Computed values

Formula, Symmetry, System, Method, Remark, Result
GaN, -, "In incorporated on the Ga sublattice paired with a native N interstitial (In_Ga–Nᵢ), M_tot = 2 μ_B at q = +1, M_tot = 1 μ_B at q = 0, metastable state at q = 0", DD-r²SCAN, "the pair isn't bound at some charges; other motions may carry the capture; such barriers missed their lab check, and real ones can be far lower", electron capture barrier from Marcus theory (initial charge state +1) 0.03 eV
zinc-blende GaP, F-43m, "Pt on Ga's site, net spin 2 μB at charge +1 and 3 μB at charge 0", HISS, "the spin is unsure; such barriers missed their lab check, and real ones can be far lower", "Marcus-theory energy barrier to hole capture, initial charge 0 0.04 eV"
rhombohedral AlLaO₃, R-3c, "Cu incorporated on the Al sublattice (CuAl), total magnetization (μB): 2 for q = 0, 1 for q = -1", HISS, "such barriers missed their lab check, and real ones can be far lower", "electron capture barrier from Marcus theory (initial charge state 0) 1.73 eV; classical barrier to hole trapping by the defect in charge state -1, from configuration-coordinate curves 0.29 eV; Marcus-theory energy barrier to hole capture, initial charge -1 0.22 eV"
hexagonal La₂O₃, -, "Cr incorporated on the La sublattice (CrLa), total magnetization (μB): 2 for q = +1, 3 for q = 0", HSE06 hybrid DFT, "the host also self-traps holes; such barriers missed their lab check, and real ones can be far lower", "Marcus-theory energy barrier to hole capture, initial charge 0 0.22 eV"
wurtzite BeO, P63mc, "B on Be's site, net spin 0 μB at charge -1 and 1 μB at charge -2", r2SCAN meta-GGA, "it has rearranged away from the named sites; one charge is never the lowest (negative U); from an extrapolated curve; such barriers missed their lab check, and real ones can be far lower", "electron capture barrier from Marcus theory (initial charge state -1) 0.51 eV; Marcus-theory energy barrier to hole capture, initial charge -2 1.80 eV"
GaAs, -, "Be incorporated on the Ga sublattice paired with a missing As atom (BeGa–VAs), total magnetization (μB): 1 for q = -1, 0 for q = -2", HISS, "one charge is never the lowest (negative U); the pair isn't bound at some charges; one vibration describes it poorly; the carrier moves to other atoms on the way, and a lower barrier may exist; such barriers missed their lab check, and real ones can be far lower", "Marcus-theory energy barrier to hole capture, initial charge -2 0.25 eV"
sinoite (Si₂N₂O), -, "Ni incorporated on the Si sublattice (NiSi), total magnetization (μB): 4 for q = 0, 3 for q = -1", DD-r²SCAN, "the spin is unsure; such barriers missed their lab check, and real ones can be far lower", "Marcus-theory energy barrier to hole capture, initial charge -1 0.24 eV"
4H-SiC, P6₃mc, "O incorporated on the C sublattice paired with a missing C atom (OC–VC), on a hexagonal C lattice site and a quasi-cubic C lattice site, respectively, total spin moment 1 μB in the +3 charge state and 0 μB in the +2 charge state", HSE06 hybrid DFT, "one charge is never the lowest (negative U); the pair isn't bound at some charges; such barriers missed their lab check, and real ones can be far lower", "electron capture barrier from Marcus theory (initial charge state +3) 2.42 eV; classical barrier to hole trapping by the defect in charge state +2, from configuration-coordinate curves 0.04 eV; Marcus-theory energy barrier to hole capture, initial charge +2 0.04 eV"
alpha-Al2O3, R-3c, "N on O's site, net spin 0 μB at charge +3 and 1 μB at charge +2", DD-r²SCAN, "it has rearranged away from the named sites; a lower electronic state was found; such barriers missed their lab check, and real ones can be far lower", "electron capture barrier from Marcus theory (initial charge state +3) 0.99 eV; classical barrier to hole trapping by the defect in charge state +2, from configuration-coordinate curves 0.26 eV; Marcus-theory energy barrier to hole capture, initial charge +2 0.35 eV"
bixbyite In₂O₃, Ia-3, "Tc incorporated on the In sublattice (TcIn), In site in a shell of 6 O, mean radius 2.19 Å, charge states +3 and +2 with net moments of 1 μB and 2 μB respectively", DD-r²SCAN, "such barriers missed their lab check, and real ones can be far lower", electron capture barrier from Marcus theory (initial charge state +3) 0.49 eV
β-Ga₂O₃, -, "H interstitial paired with a native O interstitial (Hᵢ–Oᵢ), M_tot = 1 μ_B at q = 0, M_tot = 0 μ_B at q = -1, metastable state at q = -1", r2SCAN meta-GGA, "one charge is never the lowest (negative U); the carrier changes its orbital on the way; the host also self-traps holes; such barriers missed their lab check, and real ones can be far lower", "Marcus-theory energy barrier to hole capture, initial charge -1 0.00 eV"
tetragonal SrTiO3, I4/mcm, "Zn on Ti's site, net spin 1 μB at charge -1 and 0 μB at charge -2", DD-r²SCAN, "one charge is never the lowest (negative U); depends on the cell's size; may include a distortion of the host itself; from an extrapolated curve; such barriers missed their lab check, and real ones can be far lower", "electron capture barrier from Marcus theory (initial charge state -1) 0.74 eV; classical barrier to hole trapping by the defect in charge state -2, from configuration-coordinate curves 0.10 eV; Marcus-theory energy barrier to hole capture, initial charge -2 0.11 eV"
rutile TiO₂, P4₂/mnm, "Mo incorporated on the Ti sublattice (MoTi), total magnetization (μB): 1 for q = +1, 2 for q = 0", r2SCAN meta-GGA, "depends on the cell's size; the host also self-traps holes; from an extrapolated curve; such barriers missed their lab check, and real ones can be far lower", "Marcus-theory energy barrier to hole capture, initial charge 0 0.65 eV"
zinc-blende CdTe, F-43m, "Tc on Cd's site, net spin 4 μB at charge +1 and 5 μB at charge 0", r2SCAN meta-GGA, "the spin is unsure; from an extrapolated curve; such barriers missed their lab check, and real ones can be far lower", "electron capture barrier from Marcus theory (initial charge state +1) 0.59 eV; classical barrier to hole trapping by the defect in charge state 0, from configuration-coordinate curves 0.00 eV; Marcus-theory energy barrier to hole capture, initial charge 0 0.00 eV"
β-Si₃N₄, -, "C incorporated on the N sublattice paired with a missing N atom (CN–VN), on N bonded to 3 Si at 1.73 Å on average and N bonded to 3 Si at 1.74 Å on average, magnetization 0 μB per cell at charge 0 and 1 μB per cell at charge -1", r2SCAN meta-GGA, "such barriers missed their lab check, and real ones can be far lower", "electron capture barrier from Marcus theory (initial charge state 0) 0.14 eV; classical barrier to hole trapping by the defect in charge state -1, from configuration-coordinate curves 2.37 eV; Marcus-theory energy barrier to hole capture, initial charge -1 0.48 eV"
monoclinic HfO₂, P2₁/c, "missing Hf atom paired with a H interstitial (v_Hf–Hᵢ), M_tot = 0 μ_B at q = -1, M_tot = 1 μ_B at q = -2, metastable state at q = -2", DD-r²SCAN, "one charge is never the lowest (negative U); the carrier changes its orbital on the way; one vibration describes it poorly; the host also self-traps holes; from an extrapolated curve; such barriers missed their lab check, and real ones can be far lower", "Marcus-theory energy barrier to hole capture, initial charge -2 0.15 eV"
ZnO, -, "Ag incorporated on the Zn sublattice paired with a missing Zn atom (AgZn–VZn), total magnetization (μB): 2 for q = +1, 1 for q = 0", DD-r²SCAN, "the spin is unsure; the carrier changes its orbital on the way; other motions may carry the capture; such barriers missed their lab check, and real ones can be far lower", electron capture barrier from Marcus theory (initial charge state +1) 1.29 eV
Si, -, "Se on a lattice site paired with Te on a lattice site (SeSi–TeSi), total magnetization (μB): 1 for q = +1, 0 for q = 0", DD-r²SCAN, "depends on the cell's size; such barriers missed their lab check, and real ones can be far lower", electron capture barrier from Marcus theory (initial charge state +1) 0.30 eV
InP, -, "Os incorporated on the In sublattice (OsIn), total magnetization (μB): 0 for q = +1, 1 for q = 0", r2SCAN meta-GGA, "such barriers missed their lab check, and real ones can be far lower", "electron capture barrier from Marcus theory (initial charge state +1) 0.01 eV; classical barrier to hole trapping by the defect in charge state 0, from configuration-coordinate curves 0.85 eV; Marcus-theory energy barrier to hole capture, initial charge 0 0.77 eV"
rutile SnO₂, P4₂/mnm, "In incorporated on the Sn sublattice (InSn), total magnetization (μB): 1 for q = 0, 0 for q = -1", HSE06 hybrid DFT, "from an extrapolated curve; such barriers missed their lab check, and real ones can be far lower", "electron capture barrier from Marcus theory (initial charge state 0) 0.29 eV; classical barrier to hole trapping by the defect in charge state -1, from configuration-coordinate curves 0.07 eV; Marcus-theory energy barrier to hole capture, initial charge -1 0.08 eV"
monoclinic ZrO2, P21/c, "vanadium (V, which isn't a vacancy) on Zr's site, net spin 0 μB at charge +1 and 1 μB at charge 0", HISS, "such barriers missed their lab check, and real ones can be far lower", electron capture barrier from Marcus theory (initial charge state +1) 1.80 eV
wurtzite AlN, P63mc, "Sc on Al's site next to a vacancy of Al, net spin 2 μB at charge -1 and 1 μB at charge -2", DD-r²SCAN, "such barriers missed their lab check, and real ones can be far lower", "electron capture barrier from Marcus theory (initial charge state -1) 2.43 eV; Marcus-theory energy barrier to hole capture, initial charge -2 1.35 eV"
HfZrO4, Pc, "Sr on Hf's site, net spin 0 μB at charge 0 and 1 μB at charge -1", HSE06 hybrid DFT, "a lower electronic state was found; one charge is never the lowest (negative U); the host also self-traps holes; from an extrapolated curve; such barriers missed their lab check, and real ones can be far lower", "Marcus-theory energy barrier to hole capture, initial charge -1 0.28 eV"
h-BN, -, "N-on-B antisite (NB), total magnetization (μB): 1 for q = +1, 0 for q = 0", r2SCAN meta-GGA, "such barriers missed their lab check, and real ones can be far lower", "Marcus-theory energy barrier to hole capture, initial charge 0 0.07 eV"